Calculated properties

* hexagonal titanium diboride [P6/mmm, no. 191], iron diffusion by exchange with a vacancy, on Ti's site, paired with a vacancy of Ti, rich limits set by the pure elements or spontaneous vacancies, ignoring other compounds: PBEsol on r²SCAN geometries (remark: the same calculation in r2SCAN missed its lab check; may not be converged with the cell's size; diffusion in real samples may be far faster) Ea for diffusion, equilibrium cv, Ti-rich 10.82 eV, Ea for diffusion, equilibrium cv, B-rich 7.44 eV
* a shorted capacitor of polar (Pca21) Hf0.5Zr0.5O2 (001) between Mo(110) electrodes, 8 cation planes thick, ordered alloy, bcc Mo strained to fit the film, abrupt single-domain model, polarization counted from cubic fluorite, with Zr in place of all the outermost cations at its top interface, polarized away from the top interface: RPBE on r²SCAN+rVV10 geometries (remark: not checked against measurements) ΔΦBn (top interface, vs. stoichiometric interface) 0.23 eV